Ca3NiGa2 [Pnma] by DFT (r2SCAN) → ΔEf -0.39 eV per atom
LaYSb [I4/mmm] by r²SCAN+rVV10 → ΔEf -1.02 eV per atom
TeSe2 [C2/m] by r²SCAN+rVV10 → ΔEf 0.04 eV per atom
La2Ir5Zn5 [Pmmm] by DFT (r2SCAN) → ΔEf -0.54 eV per atom
GdMgNi4 [F-43m] by DFT (r2SCAN) → ΔEf -0.31 eV per atom
La6SnAs4 [Cmcm] by r²SCAN+rVV10 → ΔEf -1.53 eV per atom
Ruddlesden–Popper Na2Eu2Ti3O10 by DFT (r2SCAN) → ΔEf -3.05 eV per atom
SrAu4Zn2Al [R-3m] by DFT (r2SCAN) → ΔEf -0.44 eV per atom
Ba4GeBi4 [P42/nmc] by r²SCAN+rVV10 → ΔEf -0.93 eV per atom
RbBaF6 [Pm-3] by DFT (r2SCAN) → ΔEf -2.37 eV per atom
Na3Fe2O6 [C2] by r²SCAN+U → ΔEf -1.49 eV per atom
SrAu2Al [Pnma] by DFT (r2SCAN) → ΔEf -0.76 eV per atom